First-principles data

- Ti-doped Σ13 (320)[001] symmetric tilt grain boundary in fcc Cu, one solute atom per 0.69 nm²: r²SCAN (remark: not checked against measurements) free-surface segregation energy from a substitutional site in bulk Cu (negative if bound) (solute left where the cleavage finds it) 0.21 eV